Computed values

NbGdBa₂O₆ double perovskite (#87), gap: own; r²SCAN, with independent particles; thickness giving an optical density (OD) of 3 at a wavelength of 193 nm: 181 nm; film RI at 193 nm: 2.22; film k at 193 nm: 0.58
Be₂Ca₃Ge₄ (#12), gap: HSE06; r²SCAN, with independent particles; thickness giving an optical density (OD) of 3 at a wavelength of 193 nm: 55 nm; film RI at 193 nm: 1.38; film k at 193 nm: 2.00
MgTb₂Ge₃ (#62), gap: HSE06; r²SCAN, with independent particles; thickness giving an optical density (OD) of 3 at a wavelength of 193 nm: 49 nm; film RI at 193 nm: 1.28; film k at 193 nm: 2.26
CoAsS (#31), gap: HSE06; r²SCAN with the gap of HSE06, with independent particles; thickness giving an optical density (OD) of 3 at a wavelength of 193 nm: 40 nm; film RI at 193 nm: 1.74; film k at 193 nm: 2.64
Y3RuAl3Si2 (P-62m), gap: HSE06; r²SCAN, with independent particles; thickness giving an optical density (OD) of 3 at a wavelength of 193 nm: 48 nm; film RI at 193 nm: 1.37; film k at 193 nm: 2.26
Ta2N (P-31m), gap: HSE06; r²SCAN, with independent particles; thickness giving an optical density (OD) of 3 at a wavelength of 193 nm: 52 nm; film RI at 193 nm: 2.27; film k at 193 nm: 2.01
GaHf₄N₂ (#63), gap: HSE06; r²SCAN, with independent particles; thickness giving an optical density (OD) of 3 at a wavelength of 193 nm: 61 nm; film RI at 193 nm: 1.98; film k at 193 nm: 1.75
SnGaTi₄ (#187), gap: HSE06; r²SCAN+rVV10, with independent particles; thickness giving an optical density (OD) of 3 at a wavelength of 193 nm: 49 nm; film RI at 193 nm: 1.99; film k at 193 nm: 2.17
ordered MoAs₁.₅P₀.₅ (#8), gap: HSE06; r²SCAN, with independent particles; thickness giving an optical density (OD) of 3 at a wavelength of 193 nm: 35 nm; film RI at 193 nm: 1.73; film k at 193 nm: 3.00
BiGa₂As (#122), gap: HSE06; r²SCAN+rVV10, with independent particles; thickness giving an optical density (OD) of 3 at a wavelength of 193 nm: 47 nm; film RI at 193 nm: 0.99; film k at 193 nm: 2.38
Tm2CdPb3 (Cmmm), gap: HSE06; r²SCAN, with independent particles; thickness giving an optical density (OD) of 3 at a wavelength of 193 nm: 52 nm; film RI at 193 nm: 0.85; film k at 193 nm: 2.18
Bi₃Tm₄Te (#65), gap: HSE06; r²SCAN+rVV10, with independent particles; thickness giving an optical density (OD) of 3 at a wavelength of 193 nm: 51 nm; film RI at 193 nm: 1.64; film k at 193 nm: 2.10
TaMn2Pd9 (P4/mmm), gap: HSE06; r²SCAN, with independent particles; thickness giving an optical density (OD) of 3 at a wavelength of 193 nm: 61 nm; film RI at 193 nm: 1.09; film k at 193 nm: 1.84
Bi₂RhLa (#129), gap: HSE06; r²SCAN+rVV10, with independent particles; thickness giving an optical density (OD) of 3 at a wavelength of 193 nm: 57 nm; film RI at 193 nm: 1.66; film k at 193 nm: 1.88
GaHfCu₂ (#194), gap: HSE06; r²SCAN, with independent particles; thickness giving an optical density (OD) of 3 at a wavelength of 193 nm: 47 nm; film RI at 193 nm: 1.54; film k at 193 nm: 2.30
ScYS₂ (#166), gap: HSE06; PBEsol, with independent particles; thickness giving an optical density (OD) of 3 at a wavelength of 193 nm: 59 nm; film RI at 193 nm: 2.08; film k at 193 nm: 1.79
C49 TiSi2 (Cmcm), gap: HSE06; PBEsol, with independent particles; thickness giving an optical density (OD) of 3 at a wavelength of 193 nm: 31 nm; film RI at 193 nm: 1.65; film k at 193 nm: 3.35
ordered Ba₀.₅Sr₀.₅NiO₃ (#187), gap: own; r²SCAN, with independent particles; thickness giving an optical density (OD) of 3 at a wavelength of 193 nm: 112 nm; film RI at 193 nm: 1.55; film k at 193 nm: 0.96
AgOs₂Pr₅ (#140), gap: HSE06; PBEsol, with independent particles; thickness giving an optical density (OD) of 3 at a wavelength of 193 nm: 54 nm; film RI at 193 nm: 1.04; film k at 193 nm: 2.07
La2NiPtO6 (P21/c), gap: own; r²SCAN, with independent particles; thickness giving an optical density (OD) of 3 at a wavelength of 193 nm: 101 nm; film RI at 193 nm: 2.49; film k at 193 nm: 1.03
BiGd₃O₃ (#12), gap: HSE06; r²SCAN with the gap of HSE06, with independent particles; thickness giving an optical density (OD) of 3 at a wavelength of 193 nm: 77 nm; film RI at 193 nm: 1.83; film k at 193 nm: 1.38
NiFeAs₄ (#10), gap: HSE06; r²SCAN, with independent particles; thickness giving an optical density (OD) of 3 at a wavelength of 193 nm: 46 nm; film RI at 193 nm: 1.21; film k at 193 nm: 2.39
Cd₄NaAs₃ (#166), gap: HSE06; r²SCAN, with independent particles; thickness giving an optical density (OD) of 3 at a wavelength of 193 nm: 55 nm; film RI at 193 nm: 0.95; film k at 193 nm: 2.04
V₂CuO₆ (#2), gap: HSE06; r²SCAN+U with the gap of HSE06, with independent particles; thickness giving an optical density (OD) of 3 at a wavelength of 193 nm: 85 nm; film RI at 193 nm: 2.42; film k at 193 nm: 1.21